When the elementary step OH* + * → H* + O* on Mo(110) with 10.7 O/nm² pre-adsorbed (surface cell area 1.12 nm²) is calculated with rev-vdW-DF2 (remark: the layer has a lower arrangement that the search missed), the O-H distance in the transition state (breaking bond) is 1.28 Å, the magnitude of the transition state's imaginary frequency (rigid slab) is 1480 cm-1, the net Bader charge on the adsorbate in the transition state is -0.81 e and the zero-point correction to the forward barrier is -0.17 eV. When the dissociation of adsorbed CH2OH into adsorbed HCHO and H on Cu(111) is calculated with rev-vdW-DF2, the O-H distance in the transition state (breaking bond) is 1.44 Å, the magnitude of the transition state's imaginary frequency (rigid slab) is 1304 cm-1, the net Bader charge on the adsorbate in the transition state is -0.34 e and the zero-point correction to the forward barrier is -0.22 eV.